Simulation summary

Si(100)-(2×1), with one H on each dimer atom, etch step (*Si)2(*SiH)Si• + IF5(g) → (*Si)2(*SiH)SiF + IF4(g) (the dangling bond taking F from IF5), 1.18 nm² cell by r2SCAN+rVV10 => Si-F distance at the transition state (a bond that the reaction forms) 2.55 Å, scissile F–I bond length in the transition structure 1.91 angstrom